First-principles data

Formula  Symmetry  System  Theory  EA [eV]
LaCO  C2/m  (0 1 0) slab, 5.9 Å thick film  HSE06+D3(BJ)  1.08